C10H16B2Cl6P2 in Cmc21 by r2SCAN+rVV10 -> band centre from the valence band top (filled shells, Cl 3p) -1.70 eV
Ag2MnFe2(PO4)3 in C2/c, No. 15 by r2SCAN+U -> net magnetic moment 0.00 μB per atom
Fe2MnSn in I4mm, No. 107 by r2SCAN -> mean interband ε2 from 800 to 2500 nm 38
Ca6Pd2N in P21/c, No. 14 by r2SCAN -> resistivity times mean free path along worst axis 47.2 ×10⁻¹⁶ Ω m², spin polarisation of current -7 %